Computed values

Compound  Case  Functional  Remark  Initial-state energy relative to the isolated neutral site and gas-phase HCl [eV]  Formation energy of the final state from the neutral site and gas-phase HCl [eV]
ordinary Si–O bond near the interface between the SiO2 film and the polar surfaces of GaN  1.3 Å into the amorphous SiO2 from interface 1, the Ga face, (0001), of GaN against SiO2, total charge 0, reaction: among the atoms of Si-O + HCl, a step that breaks O-H and forms O-H  RPBE  one path at one site in one model; not checked against measurements  -0.40  -0.57